First-principles data

optB88-vdW//rev-vdW-DF2 predicts that Ru–CH3C(O)CHC(CH2)O bond cleavage in adsorbed Ru(CH3C(O)CHC(CH2)O) on Ru(0001), with both fragments staying adsorbed (remark: the same calculation in rev-vdW-DF2 missed its lab check) has a transition-state energy relative to the adsorbed reactant of 0.51 eV.